Simulation summary

## rhombohedral Ga4BP5 (R3m, #160), at a pressure of 3 GPa
GGA-PBEsol results
hole mass (harmonic mean over directions): 0.232 m_e